- BI3 adsorbate on the clean (111) surface of copper, coverage 1.14 per nm², intact: r²SCAN+rVV10 (remark: at best metastable, as a reacted form is lower in r2SCAN+rVV10) closest bonding distance of adsorbate I to surface Cu 2.75 angstrom, closest bonding distance of adsorbate B to surface Cu 2.15 angstrom, largest Δr(B–I) upon adsorption 0.298 angstrom